DFT results

Within r2SCAN meta-GGA, La2AgCu3 [Pmm2] is found to have an electron-phonon coupling parameter of 0.461 and an electron mean free path at 300 K of 5.669 nm.
Within optB86b-vdW, Ge3Te4 [R-3m] is found to have a calculated bandgap of 0.00 eV.
Within HSE06 hybrid DFT, cesium hexafluorohafnate (Cs2HfF6) [P-3m1] is found to have a calculated direct band gap of 9.384 eV.
Within PET-MAD-S 1.6 (machine-learned potential), AuCuIn4 [P4/mmm] (-0.5% biaxial strain in the (110) plane) (remark: without LO-TO splitting) is found to have a highest Γ-point phonon frequency of 155 1/cm.